Computed values

compound, symmetry, method, result
Tl₂KBS₃, P2₁/m, HSE06, computed direct band gap 1.91 eV; computed band gap including spin-orbit coupling 1.67 eV; computed minimum direct band gap with spin-orbit coupling 1.67 eV
ZrCr2, I41/amd, r2SCAN, C11 172 GPa; C12 29.9 GPa; C13 44.7 GPa; C33 159 GPa; C44 38.3 GPa; C66 49.6 GPa
ordered Ba₀.₅Ca₀.₅CuGa, P3̄m1, r2SCAN, volume 23 Å3/atom
InAsSe3S, P1, r²SCAN+rVV10, C44 19.8 GPa; C55 20.1 GPa; C66 13.9 GPa; C14 2.2 GPa; C15 -1.7 GPa; C16 0.6 GPa
Na4(SeO4)2·3H2O, Fdd2, r2SCAN, electron density-of-states effective mass 0.58 mₑ; effective density of states for electrons at T = 300 K 1.1e+19 per cm³; energy difference between the first and second conduction bands 0.25 eV; valence-band hole effective mass 23 mₑ; hole DOS mass mdh 22 mₑ; effective valence band density of states (300 K) 2.6e+21 per cm³
Zn₃Y₂Si, Pmm2, r2SCAN, volume 20 Å3/atom
TiTe₃, Cmcm, r²SCAN+rVV10, reflectivity (450 nm) 54 %; reflectivity (550 nm) 47 %; reflectivity (633 nm) 43 %; reflectivity (650 nm) 44 %
MoNiPd, Imm2, r2SCAN, real part of the relative permittivity at 633 nm 5.4; imaginary part of the dielectric function at 633 nm 35